At the PBEsol ΔSCF on r2SCAN+rVV10 geometries level, a surface Ti atom (bonded to 3 N, and to O and C of the adsorbate; 0.8 Å above the adsorbate-free surface's top heavy atom) beside intact adsorbed hexafluoroacetylacetone (enol) on (111) face of TiN with NH filling all positions of the missing next nitrogen layer (coverage 1.08 per nm²) (remark: its lab check passed, but had no case like this; an idealized termination; its calibration, in a metal, may not carry over; a bond of the surface opens) shows a Ti 2p3/2 core-level binding energy relative to EF (calibrated against one experimental peak) of 455.18 eV.